First-principles data

When LiMnP in Pnma, #62 is calculated with DFT (r2SCAN), the volume is 15.3 Å³/atom.
We ran r2SCAN+U on Mn2VO4 in C2/c and found that its volume is 11.2 Å³/atom.